DFT results

Crystal, Space group, Functional, Result
As1 Ga2 In2 Sb3, P3m1, r2SCAN meta-GGA, density 5.511 g/cm³; mean distance to the nearest neighbour 2.667 Å; lattice constant a 4.397 Å; lattice constant c 14.57 Å; mean distance from the Sb site to its 4 nearest neighbours 2.734 Å
Mg1 Te3 Zn2, P3m1, r2SCAN meta-GGA, density 4.921 g/cm³; mean distance to the nearest neighbour 2.670 Å; lattice constant a 4.395 Å; lattice constant c 10.85 Å; mean distance from the Zn site to its 4 nearest neighbours 2.670 Å
Cd3 In2 N8 P2 Zn1, P1, r2SCAN meta-GGA, density 6.479 g/cm³; mean distance to the nearest neighbour 1.846 Å; lattice constant a 5.438 Å; lattice constant b 5.877 Å; lattice constant c 6.466 Å; mean distance from Zn to its 4 nearest neighbours 2.072 Å
Cr3 S1 Se5 V1, P1, r2SCAN meta-GGA, density 5.281 g/cm³; mean distance to the nearest neighbour 2.474 Å; lattice constant a 6.288 Å; lattice constant b 6.314 Å; lattice constant c 6.764 Å; mean distance from Se to its 4 nearest neighbours 2.543 Å